Compound & System & Functional & Remark & Result \\
\hline
rutile GeO2 (P42/mnm) with Ti/(Ti+Ge) = 6.25% (2.2×10²¹ cm⁻³) & periodic dopants in charge state q = 0, undoped lattice parameters from r2SCAN, w/o SOC & HSE06 on r2SCAN geometries & not checked against measurements & energy shift on doping of the lowest component of the split conduction band minimum 0.261 eV; spectral weight carried by the lowest level arising from the conduction-band-edge splitting 65 %; change in energy on doping of the second-lowest level arising from the conduction band edge splitting 0.334 eV; Bloch spectral weight of the next-to-lowest level of the split CB edge 26 % \\
2H-phase MoTe2 (P63/mmc) with 4.17% Sn-for-Mo substitution (dopant concentration 5.4×10²⁰ cm⁻³) & bulk layered compound, periodic impurities in the neutral charge state, lattice vectors from r2SCAN+rVV10 before doping, SOC off & TASK on r2SCAN+rVV10 geometries & not checked against measurements & shift of the lowest majority-spin component of the split CBM relative to the undoped CBM -0.450 eV; majority-spin spectral weight of the lowest CBM sublevel 7 %; energy shift upon doping of the second-lowest majority-spin level of the split conduction band minimum -0.156 eV; SW of the second-lowest conduction-band-edge sublevel, majority spin 11 %; energy shift with doping of the third-lowest level split from the conduction band edge (majority spin) -0.103 eV; majority-spin spectral weight of the third-lowest split conduction-band-edge level 36 % \\
P-3m1 HfS2 doped with 6.2×10^20 cm^-3 Br on S sites (2.08% substitution) & bulk layered compound, periodic impurities in the neutral charge state, lattice vectors from r2SCAN+rVV10 before doping, SOC off & LAK on r2SCAN+rVV10 geometries & not checked against measurements & energy shift on doping of the lowest component of the split conduction band minimum -0.067 eV; spectral weight carried by the lowest level arising from the conduction-band-edge splitting 27 %; change in energy on doping of the second-lowest level arising from the conduction band edge splitting -0.010 eV; Bloch spectral weight of the next-to-lowest level of the split CB edge 63 %; doping-induced shift of the third-lowest sublevel of the split conduction band edge 0.130 eV; spectral weight of the third-lowest level into which the conduction band edge splits 9 % \\
γ-InSe (R3m) with Cl on 6.25% of the Se sites (1.1×10²¹ cm⁻³) & bulk layered crystal, periodic array of neutral dopants, site beside 3 In (in its layer's upper half, along z), at the undoped r2SCAN+rVV10 lattice, no spin-orbit coupling & TASK on r2SCAN+rVV10 geometries & not checked against measurements; its carriers are neither clearly free nor bound; the conduction band edge is ill-defined & shift of the lowest majority-spin component of the split CBM relative to the undoped CBM -0.630 eV; majority-spin spectral weight of the lowest CBM sublevel 27 %; energy shift upon doping of the second-lowest majority-spin level of the split conduction band minimum 0.024 eV; SW of the second-lowest conduction-band-edge sublevel, majority spin 69 % \\
HfS2 (P-3m1) with Ta on 4.17% of the Hf sites (6.2×10²⁰ cm⁻³) & bulk layered crystal, periodic array of neutral dopants, at the undoped r2SCAN+rVV10 lattice, site symmetry -3m, no spin-orbit coupling & LAK on r2SCAN+rVV10 geometries & not checked against measurements; another form is close in energy, and other methods may prefer it & shift of the lowest majority-spin component of the split CBM relative to the undoped CBM -0.492 eV; majority-spin spectral weight of the lowest CBM sublevel 13 %; energy shift upon doping of the second-lowest majority-spin level of the split conduction band minimum -0.092 eV; SW of the second-lowest conduction-band-edge sublevel, majority spin 54 %; energy shift with doping of the third-lowest level split from the conduction band edge (majority spin) 0.080 eV; majority-spin spectral weight of the third-lowest split conduction-band-edge level 25 % \\
4H-SiC (P63mc) with Zn on 2.78% of the Si sites (1.3×10²¹ cm⁻³) & periodic array of neutral dopants, site beside 4 C (hexagonal), at the undoped r2SCAN lattice, site symmetry 3m, no spin-orbit coupling & LAK on r2SCAN geometries & not checked against measurements; another form is close in energy, and other methods may prefer it & doping-induced shift of the lowest level of the split conduction band edge (minority spin) 0.078 eV; minority-spin CB edge spectral weight in the lowest split component 76 %; energy shift on doping of the second-lowest component of the split conduction band minimum in the minority-spin channel 0.321 eV; minority-spin spectral weight of the second-lowest level of the split conduction band edge 21 % \\
GaP:S (F-43m, [S] = 1.5×10²¹ cm⁻³, 6.25% of the P sublattice) & periodic dopants in charge state q = 0, undoped lattice parameters from r2SCAN, w/o SOC & r²SCAN & not checked against measurements & energy shift on doping of the lowest component of the split conduction band minimum -0.104 eV; spectral weight carried by the lowest level arising from the conduction-band-edge splitting 84 %; change in energy on doping of the second-lowest level arising from the conduction band edge splitting 0.266 eV; Bloch spectral weight of the next-to-lowest level of the split CB edge 15 % \\
SiGe:Mn (F-43m, [Mn] = 1.5×10²¹ cm⁻³, 6.25% of the Ge sublattice) & non-SOC calculation, ordered alloy host at its undoped r2SCAN lattice constants, periodic neutral impurity array & HSE06 on r2SCAN geometries & not checked against measurements; its carriers are neither clearly free nor bound & doping-induced shift of the lowest level of the split conduction band edge (minority spin) -0.063 eV; minority-spin CB edge spectral weight in the lowest split component 82 %; energy shift on doping of the second-lowest component of the split conduction band minimum in the minority-spin channel 0.766 eV; minority-spin spectral weight of the second-lowest level of the split conduction band edge 7 % \\
2H-phase MoSe2 (P63/mmc) with 4.17% Ru-for-Mo substitution (dopant concentration 6.7×10²⁰ cm⁻³) & bulk van der Waals crystal, ordered neutral dopants, lattice fixed at undoped-host r2SCAN+rVV10 values, mm2 (C2v) site, without spin-orbit coupling & r2SCAN on r2SCAN+rVV10 geometries & not checked against measurements; another form is close in energy, and other methods may prefer it & energy shift on doping of the lowest component of the split conduction band minimum -0.202 eV; spectral weight carried by the lowest level arising from the conduction-band-edge splitting 17 %; change in energy on doping of the second-lowest level arising from the conduction band edge splitting -0.092 eV; Bloch spectral weight of the next-to-lowest level of the split CB edge 18 %; doping-induced shift of the third-lowest sublevel of the split conduction band edge 0.007 eV; spectral weight of the third-lowest level into which the conduction band edge splits 41 % \\
Zn2SnO4 (P4122) with Ge on 6.25% of the Zn sites (1.5×10²¹ cm⁻³) & periodic array of neutral dopants, site beside 4 O, at the undoped r2SCAN lattice, site symmetry 2, no spin-orbit coupling & LAK on r2SCAN geometries & not checked against measurements; another form is close in energy, and other methods may prefer it; the conduction band edge is ill-defined & energy shift on doping of the lowest component of the split conduction band minimum -0.915 eV; spectral weight carried by the lowest level arising from the conduction-band-edge splitting 56 %; change in energy on doping of the second-lowest level arising from the conduction band edge splitting 0.826 eV; Bloch spectral weight of the next-to-lowest level of the split CB edge 42 % \\
diamond (Fd-3m) with 0.781% of the C atoms replaced by Bi (1.4×10²¹ cm⁻³) & periodic dopants in charge state q = 0, undoped lattice parameters from r2SCAN, w/o SOC & HSE06 on r2SCAN geometries & not checked against measurements; its carriers are neither clearly free nor bound & energy shift on doping of the lowest component of the split conduction band minimum -0.207 eV; spectral weight carried by the lowest level arising from the conduction-band-edge splitting 40 %; change in energy on doping of the second-lowest level arising from the conduction band edge splitting -0.116 eV; Bloch spectral weight of the next-to-lowest level of the split CB edge 49 % \\